compound & symmetry & system & functional & magnetic moment [μB per atom] \\
\hline
VMn3Te8 & R-3m & sheet, 1 layer & vdW-DF-C09 & 0.84 \\
(110) Fe₂Sc₃Mg surface & P4/mmm, No. 123 & 6.6 Å thick & DFT-HSE06 & 0.50 \\